loss of CH3 from AlH(CH3)2* to give AlH(CH3)* + CH3* on Al-terminated θ-CuAl2(001) already covered by 6.8 CH3 per nm², 1.46 nm² cell by rev-vdW-DF2 (remark: this method missed its lab check on clean surfaces' barriers; the saddle has no imaginary mode on a rigid slab; the surface itself rearranges; the layer rearranges into a higher form than its reference, and a lower one may exist) => apparent activation barrier, referenced to the gas-phase reactant -0.29 eV, transition-state energy relative to that on the clean surface, both referenced to the gas phase 1.07 eV
the gas-phase ion-pair formation e⁻ + PhCF3 → C7H4F3⁺ (SMILES FC(F)(F)c1[c]cccc1) + H⁻ + e⁻, parent molecule: trifluoromethylbenzene by ωB97M-V//ωB97X-D3(BJ) (remark: not checked against measurements) => thermochemical reaction threshold ΔE(0 K) 12.77 eV
α-Al2O3 (R-3c, rhombohedral), Se_O, net spin 1 μB at charge +3 and 0 μB at charge +2, in a metastable form at charge +3 and +2 by DD-r2SCAN (remark: one charge is never the lowest (negative U); one vibration describes it poorly; such values missed their lab check) => S (q = +3, from the q = +2 geometry) 75, ħΩ (charge +3, +3/+2 configuration coordinate) 25 meV, S (q = +2, from the q = +3 geometry) 80, ħΩ (charge +2, +3/+2 configuration coordinate) 27 meV, free-to-bound emission linewidth at 0 K (electron capture in charge state +3) 0.59 eV, full width at half maximum of the emission band at 0 K for hole capture at charge +2 0.51 eV
H⁺ release from aqueous [Mn(OH)(H2O)5]⁺ with elimination of H2O to form dissolved [Mn(OH)2(H2O)3] by ωB97M-V/C-PCM//B3LYP-D4 with no outer waters and a literature proton hydration energy (remark: the same calculation in ωB97M-V/SMD missed its lab check) => pK_a at 25 °C 11.4
gas-phase reaction CH2CHOH → C2H2 + H2O by PBE0-D3(BJ) => transition-state imaginary frequency, given as a positive number 1124 cm⁻¹, stretched C-H bond length in the TS geometry (bond breaking) 1.627 Å, stretched C-O bond length in the TS geometry (bond breaking) 1.624 Å, O···H distance in the TS geometry (bond making) 1.101 Å
sp²-bonded amorphous phase of BN, one HF molecule, at one cell's lowest site, centred 2.79 Å from the nearest atom of the undisturbed glass, closest contact H to N 1.75 Å, at rest by r2SCAN+rVV10 (remark: the glass is a bond-switching model; for the intact gas, which may also react with the glass) => net AIM charge on the molecule -0.08 e, bond length of the molecule 0.971 Å, largest shift in position of a host atom 0.11 Å, energy cost of deforming the glass 0.08 eV
the gas-phase dissociative ionization e⁻ + W(OH)4 → W(OH)3⁺ + OH + 2 e⁻ by ωB97M-V//ωB97X-D3(BJ) (remark: not checked against measurements) => thermochemical reaction threshold ΔE(0 K) 10.66 eV
clean W(100) surface, one impact of a neutral 8 eV He atom, incident along the normal, on a line that passes 1.45 Å from W at the top and 1.35 Å from W 1.5 Å below the top, slab at 0 K, depths below the host's highest atom, negative above it by r2SCAN molecular dynamics (remark: one trajectory, not a mean) => projectile–nearest-atom separation at 18.9 fs 1.67 Å, projectile–nearest-atom separation at 24.3 fs 1.65 Å, projectile–nearest-atom separation at 56.8 fs 1.80 Å, projectile–nearest-atom separation at 87.4 fs 2.06 Å, projectile–nearest-atom separation at 102.3 fs 2.67 Å, projectile–nearest-atom separation at 111.4 fs 3.61 Å
dissociation of adsorbed SiH2Cl into SiH2* and Cl* on Si-terminated NbSi2(10-12) by harmonic transition-state theory on optB88-vdW//rev-vdW-DF2 (remark: the same calculation in rev-vdW-DF2 missed its lab check on barriers) => lg(k_fwd/s⁻¹) at 200 °C 11.0, lg(k_fwd/s⁻¹) at 300 °C 11.3, lg(k_fwd/s⁻¹) at 400 °C 11.5, log10 of the reverse rate coefficient in s⁻¹ per surface site at 300 °C, for unit coverages of the reacting species 6.6
reaction step from MoO2Br2* and BH2* to MoO2Br* and BH2Br* on the Mo(110) facet by harmonic transition-state theory on optB88-vdW//rev-vdW-DF2 (remark: the same calculation in rev-vdW-DF2 missed its lab check on barriers) => log10 of the forward rate constant in site⁻¹ s⁻¹ at 200 °C and unit coverages 1.7, log10 of the forward rate constant in site⁻¹ s⁻¹ at 300 °C and unit coverages 3.7, log10 of the forward rate constant in site⁻¹ s⁻¹ at 400 °C and unit coverages 5.0, log10 of the reverse rate coefficient in s⁻¹ per surface site at 300 °C, for unit coverages of the reacting species 11.1
zinc-blende InAs (F-43m), Ga on In's site, neutral by r2SCAN (remark: the host's gap nearly or wholly closes in this functional) => Ga self-force constant (same in all directions) 7.7 eV/Å²
alpha-quartz SiO2 (P3221, trigonal), Pd_Si, net spin 2 μB at charge 0 and 1 μB at charge -1, in a metastable form at charge -1 by HISS (remark: the spin is unsure; a lower state was found; this method missed its lab check) => acceptor ionization energy (0/−1) 3.28 eV, (0/−1) defect level below the bottom of the conduction band 5.69 eV
wurtzite-type GaN with scandium substituted on 41.7% of the cation sites, stress-free, one quasi-random Ga28Sc20N48 cell, single domain by r2SCAN (remark: the same calculation in r2SCAN+rVV10 missed its lab check) => d33 17.0 pm/V, d31 -6.5 pm/V, d15 -2.8 pm/V, thin-film piezoelectric coefficient d33,f along c, substrate-clamped 9.07 pm/V
Rh3LuB2 (P6/mmm, hexagonal) by LAK (remark: not checked against measurements) => ballistic conductance per unit area across the (0001) plane 0.978 ×10¹⁵ S/m², ballistic conductance per unit area across the (10-10) plane 0.320 ×10¹⁵ S/m², ballistic conductance per unit area across the (11-20) plane 0.325 ×10¹⁵ S/m², ballistic conductance per unit area across the (10-11) plane 0.834 ×10¹⁵ S/m², direction-averaged specific Sharvin conductance 0.596 ×10¹⁵ S/m²
gas-phase BFBr2 fragmenting into BBr2 and atomic fluorine by PBE0-D3(BJ)//ωB97X-D3(BJ) (remark: not checked against measurements) => bond dissociation energy (BDE) at 0 K 6.84 eV
amorphous HfO2 surface with an OH density of 6.7 nm⁻², reaction C3H7Cl2OSi* + H2O → C3H8Cl2OSi + OH* at a full inhibitor layer of trichloro(propyl)silane (bound by Si(nPr)Cl3 + H* → SiC3H7Cl2* + HCl; 2.5 per nm²), 1.19 nm² cell, gas at 10 Pa by transition-state theory on optB88-vdW//r2SCAN+rVV10 (remark: r2SCAN+rVV10 missed its lab check on layers' densities and losses; one patch of a glass that a learned potential made; the loss may only thin the layer) => log10 of the net rate per site in s⁻¹ at 150 °C, ignoring competing reactions -5.2, log10 of the net rate per site in s⁻¹ at 250 °C, ignoring competing reactions -2.9, log10 of the net rate per site in s⁻¹ at 350 °C, ignoring competing reactions -1.9, log10 of the net rate per site in s⁻¹ at 450 °C, ignoring competing reactions -1.5
bare Cu(111), reaction HBpin → C6H12BO2* + H* (by C-H scission; HBpin = pinacolborane), 0.88 nm² cell by r2SCAN+rVV10 (remark: this method missed its lab check on barriers) => ΔE‡ (from the adsorbed state) 1.39 eV, transition-state energy relative to the separated reactants 0.66 eV
interstitial Al atom in amorphous hydrogenated silicon carbonitride, a-SiCN:H, containing 39 at.% H, charge +2, mean over cells' lowest sites by r2SCAN (remark: this method missed its lab check; the glass is a bond-switching model; charge or spin leaves the guest in some cells) => nearest-neighbor distance of Al 1.79 Å
thermal ALD of Rh on Rh(111) from Rh(CH2CHCHCH2)Cp, then H2O, doses: 10 Pa for 2 s then 100 Pa for 10 s, with 5 s purges by a mean-field microkinetic model on optB88-vdW//rev-vdW-DF2 (worse than guessing on published processes) (remark: this model missed its lab check; the precursor already loosens a ligand as it lands; the model has no sink for the precursor's carbon, so any that stays limits growth; no sign that the precursor is stable) => ALD window upper limit (scan range 50–400 °C) 400 °C
CH3C(CH2)CH3(ads) on Ru(10-15) by r2SCAN+rVV10//rev-vdW-DF2 (remark: the same calculation in rev-vdW-DF2 missed its lab check on binding energies) => adsorption free energy in the harmonic approximation at 200 °C and 10 Pa -0.85 eV, adsorption free energy in the harmonic approximation at 300 °C and 10 Pa -0.59 eV, adsorption free energy in the harmonic approximation at 400 °C and 10 Pa -0.34 eV
a-In–Ga–Zn–O with cation ratio In:Ga:Zn = 1:3:6, O atom (bonded to 2 Ga and 1 Zn; 3.00 Å from the defect) at an O vacancy (charge 0; the missing O was bonded to 1 Ga and 3 Zn; nearest metals Zn at 2.1 Å, Zn at 2.1 Å, Zn at 2.5 Å, Ga at 2.6 Å and Ga at 3.1 Å) by LAK on r2SCAN geometries (remark: such values missed their lab check; a learned potential made the glass) => NQCC C_Q for ¹⁷O 4.84 MHz
gas-phase reaction Hf(CH3)2Cp2 → Hf(CH3)2Cp + Cp by ωB97M(2)//PBE0-D3(BJ) (remark: not checked against measurements) => reaction enthalpy at 298 K 460.0 kJ/mol
Al0.67Sc0.33N, layered hexagonal, buckling suppressed by constraint, La dopant on 4.17% of cation sites, stress-free, one quasi-random Al30Sc16La2N48 cell by r2SCAN+rVV10 (remark: not checked against measurements) => energy relative to the wurtzite-type (B4) structure 129.4 meV per formula unit
an extra Al atom in amorphous Al2SiO5, charge +3, mean over cells by PBEsol on r2SCAN geometries (remark: not checked against measurements; a learned potential made the glass; a lower path may be missing) => activation barrier for moving 10 Å from the ground-state site 2.85 eV
ZnGaInO4 (P2/m, monoclinic), (F_i + H_i) complex, Ga and Zn ordered in rows, charge 0, atom: F with 1 Ga at 1.93 Å, 2 Zn at 1.99 to 2.04 Å and 3 O at 2.24 to 2.32 Å, part of the defect by PBEsol ΔSCF on r2SCAN geometries (remark: such values missed their lab check, which had only other elements) => F 1s core-level shift with respect to F_O in the +1 charge state -1.22 eV
gas-phase dissociation Ru(allyl)I(CO)⁻ → Ru(allyl)(CO)⁻ + I by ωB97M-V//ωB97X-D3(BJ) (remark: not checked against measurements; a ground state's spin is unsure) => dissociation energy D_0 3.87 eV
a free-standing (0001) film of 2 cation layers cut from wurtzite (P63mc) ZnO, 2×2 cell, with 2 × (OH⁻ added on the positive face and H⁺ added on the negative face) per 36 Å² cell by HSE06 on r2SCAN+rVV10 geometries (remark: not checked against measurements; sensitive to the arrangement of H; the k-mesh can miss a band edge) => electron affinity χ of the positively poled surface, referenced to the bulk conduction band minimum 2.51 eV, electron affinity from the bulk CBM at the negative polar surface 3.59 eV
reactant complex of the gas-phase abstraction Ir(MeCp)(cod) + H → Ir(cyclo[C(CH2)CHCHCHCH])(cod) + H2, doublet; cod: 1,5-cyclooctadiene by ωB97M-V//ωB97X-D3(BJ) (remark: not checked against measurements) => enthalpy relative to the separated reactants at 298 K 0.9 kJ/mol
indium gallium oxide (amorphous, 3 In per 1 Ga), O atom (bonded to 1 In and 2 Ga; 2.49 Å from the defect) at interstitial H (charge +1; as a hydroxyl; nearest metals In at 2.6 Å, In at 2.6 Å, Ga at 2.8 Å, In at 2.8 Å and In at 3.2 Å) by r2SCAN (remark: not checked against measurements; a learned potential made the glass; includes a lasting rearrangement of the glass; without the cell's charged background, about 0.2 eV higher per unit of positive charge; with the core hole its sign may differ) => initial-state chemical shift of the O 1s binding energy from its mean in the defect-free film -0.15 eV, ΔEB(O 1s, initial state) with respect to the same site in the defect-free cell 0.31 eV
dissociation of adsorbed CHNH2 into CNH2* and H* on Si-terminated CoSi2(111) by rev-vdW-DF2 (remark: this method missed its lab check) => intrinsic activation energy of the surface step, from the adsorbed reactant 0.91 eV
aqueous cleavage of the Si-O bond of Si(OH)2-O in the ring Si(OH)2O(SiH2O)2 (a cluster model of strained SiO2) by water (helped by H3PO4), 3 further explicit waters, etchant at 1 mol/L, associative path by ωB97M-V/SMD//B3LYP-D4 (remark: this method missed its lab check) => E_elec(PC) rel. to isolated reactants -52.1 kJ/mol
PH3* on Al/Rh-terminated RhAl(110) by r2SCAN+rVV10//rev-vdW-DF2 (remark: the same calculation in rev-vdW-DF2 missed its lab check) => adsorption energy E_ads (negative = bound) -1.82 eV